Compound & Space group & Case & Method & Remark & Result \\
\hline
gaseous Si(nBu)(NMe2)3 & - & - & PBE0-D3(BJ) & - & dipole moment 0.32 D; HOMO energy -5.72 eV; computed HOMO-LUMO gap 5.46 eV; zero-point energy 976.4 kJ/mol; standard entropy at 298 K 607 J/(mol K); harmonic wavenumber of the strongest infrared band 2974 cm-1 \\
shorted ZrO2-based FeCAP (Pca21 phase, (001) orientation) with NiSi2(001) electrodes terminated by silicon & - & 8 cation planes thick, fluorite-type NiSi2 strained to fit the film, abrupt single-domain model, polarization counted from cubic fluorite, planes counted from the interface that the polarization points away from & r2SCAN+rVV10 & not checked against measurements; the electrode is strained by up to 5.8%; an electrode reconstructed & density of states at the Fermi level in cation plane 1 0.039 per eV per cation; density of states at the Fermi level in cation plane 2 0.0025 per eV per cation; density of states at the Fermi level in cation plane 3 0.00015 per eV per cation; density of states at the Fermi level in cation plane 4 1.6e-05 per eV per cation; density of states at the Fermi level in cation plane 5 4.7e-05 per eV per cation; density of states at the Fermi level in cation plane 6 0.00066 per eV per cation \\
solid gallium acetylacetonate (Ga(acac)3) & - & molecular solid in P21/c, primitive cell of 4 formula units, assumed to pack like the corresponding aluminum compound & rev-vdW-DF2 & this method missed its lab check on differences between like compounds; probably too high, as the crystal has no thermal expansion or disorder; a very soft mode may overstate the entropy and pressure & sublimation entropy at 298 K and 1 bar 302 J/(mol K) \\
extra Ru atom in porous OSG (SiCOH) with CH3:Si = 2:3 & - & q = +1, cell-to-cell mean & DFT-r2SCAN & the glass is a bond-switching model; a saddle is unconfirmed & Bader charge of Ru (at the transition state of migration) 0.79 e; net spin moment (at the transition state of migration) 3 μB; distance from Ru to its nearest atom (at the transition state of migration) 2.17 Å; strain energy of the glass (at the transition state of migration) 0.56 eV \\
Sr3Au2 & R-3, rhombohedral & relaxed using the r2SCAN functional & PBEsol + Boltzmann transport with a constant mean free path & not checked against measurements & transverse orbital magnetoresistance Δρ/ρ (averaged over three axes, with field times mean free path at 100 T nm) 5.7 %; transverse orbital magnetoresistance Δρ/ρ (averaged over three axes, with field times mean free path at 1000 T nm) 100 %; longitudinal orbital magnetoresistance Δρ/ρ (averaged over three axes, with field times mean free path at 100 T nm) 3.4 %; longitudinal orbital magnetoresistance Δρ/ρ (averaged over three axes, with field times mean free path at 1000 T nm) 47 % \\
reaction 1/2 [RhCl(PF3)2]2(g) + 1/6 (CH3)2NNH2(g) → Rh(s) + 2 PF3(g) + 1/3 HCN(g) + HCl(g) & - & - & ωB97M-V with measured sublimation enthalpies & this method missed its lab check & reaction enthalpy at 298 K 0.93 eV \\
clean a-InGaZnO4 slab & - & reaction MoO2Cl2 → MoO2Cl* + Cl* (dissociative adsorption), in-plane supercell area of 1.16 nm² & r2SCAN+rVV10 & not checked against measurements; one patch of a glass that a learned potential made & adsorption energy before reaction (negative if bound) -3.10 eV; reaction energy (from the separated reactants to the product) -2.45 eV; reaction energy (from the separated reactants to the product, at the best site found) -3.32 eV \\
uncovered Nb(110) surface & - & reaction MoCl5 → MoCl4* + Cl* (dissociative adsorption), A = 1.23 nm² per surface cell & r2SCAN+rVV10 & other bonds change too & zero-point correction to the reaction energy (from the separated reactants to the product) 0.02 eV \\
Si(100)-(2×1), with one H on each dimer atom & - & reaction SiH3(NSi2H6) → SiH3* + NSi2H6* (opening one of the surface's Si-Si bonds), 1.18 nm² cell, gas at 10 Pa & transition-state theory on r2SCAN+rVV10 & this method missed its lab check on sticking probabilities; with estimated vibrations & log10 of the prefactor of the reaction from the adsorbed state in s⁻¹ (250 °C) 11.0; log10 of the rate constant of the reaction from the adsorbed state in s⁻¹ (250 °C) -7.0 \\
amorphous ternary oxide containing indium and zinc in a mole ratio of 1 to 1 & - & O atom (neighbours Zn at 1.96 Å (which has 4 O), In at 2.02 Å (5 O), In at 2.14 Å (6 O)), no defects, quench #1, broadening = 1 eV, energy calibrated to expt. ZnO peak & LAK with a full core hole on r2SCAN geometries & such values missed their lab check; a learned potential made the glass & onset of the O K-edge absorption (where the cross-section reaches 0.25 Mb) 531.09 eV; centroid of the O K-edge absorption (over 528 to 548 eV) 538.26 eV; peak energy of the O K-edge absorption (1st of 3 peaks) 533.7 eV; peak energy of the O K-edge absorption (2nd of 3 peaks) 536.0 eV; peak energy of the O K-edge absorption (3rd of 3 peaks) 538.8 eV \\
Si32C16O48H32 model of organosilicate glass (SiCOH) in which one bridge in four is CH2 & - & reaction Si-C + H2O → Si-OH + H-C of one molecule with one Si-C bond, averaged over 3 representative bonds & r2SCAN+rVV10 & this method missed its lab check on reaction energies; the glass is a bond-switching model & reaction energy (from the free gas and the empty glass, negative if favourable) -0.34 eV \\
gas-phase dissociative ionization e⁻ + PCl2(OSiMe3) → PCl2⁺ + OSiMe3 + 2 e⁻ & - & - & ωB97M-V//ωB97X-D3(BJ) & not checked against measurements & thermochemical threshold energy at 0 K 12.96 eV \\
the gas-phase ligand exchange HfF4 + Si2H6 → HfHF3 + SiH3SiH2F & - & - & transition-state theory with Eckart tunneling on ωB97M-V//ωB97X-D3(BJ) & not checked against measurements & log10 of the reaction probability per collision (100 °C, high-pressure limit) -17.1; log10 of the reaction probability per collision (200 °C, high-pressure limit) -14.5; log10 of the reaction probability per collision (300 °C, high-pressure limit) -12.8; log10 of the reaction probability per collision (400 °C, high-pressure limit) -11.6 \\
H/Ge(110) & - & reaction SnH4(g) + H* → SnH3* + H2(g) (exchange with a surface group; the two bonds swap partners) at a surface Ge atom, A = 1.36 nm² per surface cell & ωB97M-V//r2SCAN+rVV10 & not checked against measurements; other bonds change too; the product isn't quite the equation's & reaction energy (from the separated reactants to the separated products) 0.40 eV; reaction energy (from the separated reactants to the adsorbed products, before desorption) 0.34 eV; desorption energy of the gaseous product 0.06 eV \\
amorphous ternary oxide containing gallium and zinc in a mole ratio of 5 to 1 & - & Ga atom (neighbours O at 1.81, 1.82, 1.83 and 1.92 Å; nearest metal Ga at 2.87 Å; 3.07 Å from the defect) at an O vacancy (charge +1; the missing O was bonded to 2 Ga and 1 Zn; nearest metals Ga at 1.9 Å, Ga at 1.9 Å, Zn at 2.6 Å, Ga at 3.1 Å and Ga at 3.3 Å) & LAK on r2SCAN geometries & a learned potential made the glass; this form is never the stable one in HSE06 & net s spin on the atom (in its PAW sphere) -0.002 electrons; net p spin on the atom (in its PAW sphere) -0.004 electrons; net d spin on the atom (in its PAW sphere) 0.000 electrons \\
wurtzite Al0.67Sc0.33N with Si on 2.08% of the cation sites and C on 2.08% of the anion sites & - & stress-free, one quasi-random Al31Sc16SiCN47 cell, single domain & DFT-HSE06 & the same calculation in r2SCAN+rVV10 missed its lab check & piezoelectric constant d33 22.6 pm/V; piezoelectric constant d31 -8.1 pm/V; piezoelectric constant d15 -2.1 pm/V; piezoelectric constant d33,f of a clamped film (along c) 12.27 pm/V \\
gas-phase protolysis Ni(CH2CHCH2)Cp + HCOOH → Ni(CH2CHCH2)(HCOO) + CpH & - & - & transition-state theory with Eckart tunneling on r2SCAN-D4//ωB97X-D3(BJ) & the same calculation in ωB97M-V missed its lab check on rates; part of the path wasn't followed, so the barrier may be higher & log10 of the rate constant in cm³ molecule⁻¹ s⁻¹ (100 °C, high-pressure limit) -21.2; log10 of the rate constant in cm³ molecule⁻¹ s⁻¹ (200 °C, high-pressure limit) -19.8; log10 of the rate constant in cm³ molecule⁻¹ s⁻¹ (300 °C, high-pressure limit) -18.9; log10 of the rate constant in cm³ molecule⁻¹ s⁻¹ (400 °C, high-pressure limit) -18.2 \\
dissociation of adsorbed CH3NCH into CH2NCH* and H* on Al-terminated θ-CuAl2(001) & - & - & r2SCAN+rVV10//rev-vdW-DF2 & the same calculation in rev-vdW-DF2 missed its lab check & activation barrier from the adsorbed reactant 0.96 eV \\
gaseous SiF2(NCO) & - & name: difluoro(isocyanato)silicon & ωB97M-V//ωB97X-D3(BJ) & - & change in the cation's energy on relaxing from the neutral's geometry -1.54 eV; change in the anion's energy on relaxing from the neutral's geometry -0.90 eV \\
GaAs & F-43m, cubic & sheared along [11-2] on the (111) plane with hydrostatic pressure held at 4 GPa, remaining stresses relaxed, stress and strain referenced to the hydrostatically compressed crystal & DFT-r2SCAN & - & strain normal to the plane (at 1.4% shear strain) 0.0 %; strain normal to the plane (at 3.5% shear strain) 0.0 %; strain normal to the plane (at 7% shear strain) 0.1 %; strain normal to the plane (at 10.5% shear strain) 0.1 %; strain normal to the plane (at 14% shear strain) 0.1 %; strain normal to the plane (at 17.5% shear strain) 0.1 % \\
CH2CCHCCH2 adsorbed on the Mo(111) surface & - & - & r2SCAN+rVV10//rev-vdW-DF2 & the same calculation in rev-vdW-DF2 missed its lab check & formation energy (against CH4(g) and H2(g)) 4.35 eV \\
gas-phase ion-pair formation e⁻ + ZnCl(Me-amd) → Zn(Me-amd)⁺ + Cl⁻ + e⁻ & - & Me-amd: N,N'-dimethylacetamidinato & ωB97M-V//ωB97X-D3(BJ) & not checked against measurements & thermochemical threshold energy at 0 K 7.64 eV \\
pristine copper (111) substrate & - & surface Cu atom (bonded to 9 Cu, and to F of the adsorbate; level with the adsorbate-free surface's top heavy atom; one of 6 alike) beside reacted NF3 (split into FN (on Cu) and 2 × F (on Cu)), surface concentration Γ = 1.14 nm⁻² & r2SCAN ΔSCF on r2SCAN+rVV10 geometries & its lab check passed, but had no case like this; other products may be lower & core-level Cu 2p3/2 binding energy (from the Fermi level, calibrated to one measured line) 932.38 eV; core-level Cu 2p3/2 binding-energy shift (relative to the substrate's own line) -0.43 eV; initial-state part of the Cu 2p3/2 shift (relative to the substrate's own line) -0.57 eV; final-state (screening) part of the Cu 2p3/2 shift (relative to the substrate's own line) 0.14 eV \\
otherwise adsorbate-free GaN(10-10) surface & - & reaction Ga(CH3)2* → GaCH3* + CH3* (decomposition of an adsorbed fragment; the group's CH3 moves to a surface Ga atom that is three or more bonds from its site, and its Ga atom bonds to a surface N atom that is two bonds from its site) at two bonded surface atoms (Ga-H and N-Ga(CH3)2), A = 1.32 nm² per surface cell & rev-vdW-DF2//r2SCAN+rVV10 & not checked against measurements & reaction energy -0.20 eV; reaction energy (to the product, at the best site found) -0.48 eV \\
β-Si3N4(0001) (NH2: 6.0 nm⁻², NH: 6.0 nm⁻²) & - & band of the wag of NH2 bonded to two Si (one mode per cell) at the reacting site after the step N-MoF5* + NH3 → N-MoF4(NH2)* + HF (earlier: MoF6 binds at N-H and loses F as HF; one surface proton had also moved), in-plane cell area of 1.5 nm² & DFT-PBEsol & not checked against measurements; the product may have lower forms & infrared intensity (per cell, field normal to the surface) 8.9 km/mol \\
gas-phase reaction Si(NMe2)4 → SiH(NMe2)3 + MeN=CH2 & - & - & ωB97M(2)//PBE0-D3(BJ) & not checked against measurements & activation enthalpy at 298 K (one step) 335.3 kJ/mol \\
Al3Ti & I4/mmm, tetragonal & off-center substitutional F at the Ti site, D0_22 structure & DFT-r2SCAN & not checked against measurements & formation energy relative to that of F's most stable site (extreme Al-rich limit, where a native defect costs no energy) 0.00 eV; formation energy relative to that of F's most stable site (extreme Ti-rich limit, where a native defect costs no energy) 0.89 eV; formation energy relative to that of F's most stable site (chemical potentials midway between their two extremes) 0.00 eV \\
amorphous In-Ga-Zn oxide (In:Ga:Zn = 2:1:2) & - & O atom (bonded to 1 In, 1 Ga and 1 Zn; 3.03 Å from the defect) at interstitial H (charge -1; as H on metal; nearest metals Zn at 1.6 Å, Zn at 1.7 Å, Ga at 2.8 Å, Zn at 3.3 Å and Ga at 3.3 Å) & DFT-r2SCAN & not checked against measurements; a learned potential made the glass; usually not the lowest form at this charge; without the cell's charged background, about 0.2 eV higher per unit of positive charge; with the core hole its sign may differ & initial-state O 1s binding-energy shift (relative to its element's mean in the defect-free film) -0.09 eV; initial-state O 1s binding-energy shift (relative to the same atom without the defect) 0.04 eV \\
amorphous ternary oxide containing gallium and zinc in a mole ratio of 2 to 1 & - & O atom (neighbours Ga at 1.85 Å (which has 4 O), Ga at 1.85 Å (4 O), Ga at 1.95 Å (4 O); 2.75 Å from the defect) at an O vacancy (charge +1; the missing O was bonded to 3 Ga; nearest metals Ga at 1.8 Å, Ga at 1.9 Å, Ga at 2.7 Å, Ga at 3.4 Å and Zn at 3.4 Å) & DFT-r2SCAN & a learned potential made the glass; this form is never the stable one in HSE06 & net s spin on the atom (in its PAW sphere) 0.008 electrons; net p spin on the atom (in its PAW sphere) 0.039 electrons \\
alpha-quartz SiO2 & P3221 & Pb on Si's site, net spin 1 μB at charge -1 and 0 μB at charge -2 & HISS & such values missed their lab check & relaxation energy (charge -1, from the geometry of charge -2) 2.09 eV; relaxation energy (charge -2, from the geometry of charge -1) 1.93 eV \\
cubic BAs & F-43m & Ti on B's site, neutral, 1 unpaired electron, Ti relaxed off the site, like an interstitial beside a vacancy, 1e20 defects/cm³, 300 K, relaxation-time approximation & r2SCAN + T-matrix and Boltzmann transport & this method missed its lab check; leaves out scattering by the defect's spin or reorientation; rough, as its electronic state depends on the k-points & phonon frequency (below which 50% of the heat is carried) 1.1 THz; phonon mean free path (below which 50% of the heat is carried) 2400 nm \\
InAs & F-43m & in tension along [100], other stresses relaxed & DFT-r2SCAN & - & shortest In-As distance (among the unstrained crystal's neighbours, at the highest stress) 2.84 Å; longest In-As distance (among the unstrained crystal's neighbours, at the highest stress) 2.84 Å \\